DFT results

ScPt5Al (P4/mmm) by r2SCAN meta-GGA => elastic tensor component C11 291 GPa, elastic tensor component C12 165 GPa, elastic tensor component C13 155 GPa, elastic tensor component C33 255 GPa, elastic tensor component C44 95.8 GPa, elastic tensor component C66 121 GPa
BiAlS3 (Ama2) by r²SCAN shifted to the HSE06 gap + SOC => long-wavelength index of refraction 2.71, ε∞ 7.33, index of refraction at 589 nm 3.09, Δn (long-wavelength limit) 0.090, birefringence Δn at 589 nm 0.149, direct absorption edge (α = 1 μm⁻¹) 2.36 eV
Y5Cu2 (C2/c, no. 15) by r2SCAN meta-GGA => N(EF) 0.85 per eV per atom
C22H26CdN8O6 (P-1, no. 2) by r²SCAN+rVV10 => average electron effective mass 29.00 m₀